Calculations on the (110) surface plane of TaKN₂ [I4̄2d] (4.1 Å thick) with r2SCAN yield a surface energy of 1.78 J/m².
Calculations on Sb substituting for Te (next to 1 Ag and 3 Ga) in AgGaTe2 [R3m] (1 in 14) with r²SCAN-L yield a density of states within about 0.4 eV of the Fermi level of 0.229 states/eV per atom.
With r²SCAN+rVV10, we obtain for the (100) surface plane of Pd₂Ge [I4/mmm] (13.9 Å thick) a surface energy of 1.44 J/m².
With HSE06, we obtain for the Bi_Te defect in In₃AgSb₂Te₂ [P4̄m2] (12.5% Bi doping) a theoretical gap between filled and empty levels of 0.000 eV.
With HSE06, we obtain for the (112̄0) surface plane of SnTi₂N [R3m] (7.7 Å thick) a work function of 3.57 eV.
Calculations on the Hᵢ⁰ defect in TiHf₆C₇ [R3̄m] (relative to the pure elements, supercell of 42 atoms) with HSE06 (remark: doubtful: it includes the strain energy of another functional's geometry) yield a defect formation energy of 0.42 eV.
With HSE06, we obtain for the (010) surface of La2NiGaSi2 [Imm2] (4.2 Å film) a theoretical band gap of 0.00 eV.
Calculations on the (100) surface plane of Co₂YSi₂ [I4/mmm] (11.5 Å thick) with r2SCAN yield a surface energy of 2.34 J/m².
With BEEF-vdW, we obtain for a neutral Ti-on-Zr antisite (site 1 of 2) in Ti2Zr2MoC5 [R3m] (40-atom cell, from the pure elements) (remark: doubtful: it includes the strain energy of another functional's geometry) a defect formation energy of 0.04 eV.
With HISS, we obtain for the (010) surface plane of Hg₂MgTe₃ [Cc] (13.7 Å thick) a theoretical band gap of 1.79 eV.
With OFR2, we obtain for TaTi₂Si₂ [P4/mbm] (remark: doubtful: it includes the strain energy of another functional's geometry) an energy of formation of -0.75 eV per atom.
Calculations on Mg2Cd8S6Te3Se [Pm] with PBEsol yield a mean electron mass of 0.10 electron masses.
Calculations on a sheet of Zr2TiS6 [C2/m] (1 layer) with vdW-DF-cx yield an energy of formation of -1.61 eV per atom.
Calculations on Ti₆NO [P3̄1c] with PBEsol yield a lowest optical phonon at the zone centre (negative if imaginary) of 112.7 cm⁻¹.
With r2SCAN, we obtain for a neutral Mg vacancy (6-fold site) in MgZnSnO4 [Cm] (28-atom cell) a net spin moment of the cell of 2 μB and a largest spin moment on one atom of 0.849 μB.
Calculations on the (100) surface plane of Zn₆Au₂Pd [C2/m] (4.2 Å thick) with LDA yield a density of states within about 0.2 eV of the Fermi level of 0.369 states/eV per atom.
With r²SCAN+rVV10, we obtain for the (110) surface plane of PbZrO₄ [I4₁md] (7.4 Å thick) an electron affinity of 6.18 eV.
Calculations on the (010) surface of Ti5TaN6 [C2/m] (9.0 Å film) with PBEsol yield a surface energy of 2.75 J/m².
Calculations on AgRhF₆ [R3̄] with r2SCAN yield a lattice constant a of 5.042 Å and a lattice constant c of 14.52 Å.
With HLE17, we obtain for W₂La₂O₉ [P1̄] a theoretical widest gap near the Fermi level of 2.469 eV and a theoretical gap between filled and empty levels of 2.469 eV.
Calculations on the Pb_Si defect in FeRuY₂Si₂ [P4̄m2] (1 of 8 replaced) with r2SCAN yield a density of states within about 0.4 eV of the Fermi level of 0.698 states/eV per atom.
Calculations on the Mo_Ti⁰ defect in Mo₂NbTi [Fm3̄m] (relative to the pure elements, supercell of 32 atoms) with r2SCAN yield a defect formation energy of -0.28 eV.
With MACE-MPA-0 (machine-learned potential), we obtain for Pd₆Fe₂V [Fmmm] a lowest optical phonon at the zone centre (negative if imaginary) of 102.3 cm⁻¹.
Calculations on the (110) surface plane of Al₅Ir₄Ti [P4/mmm] (8.3 Å thick) with PBEsol yield a density of states within about 0.2 eV of the Fermi level of 0.511 states/eV per atom.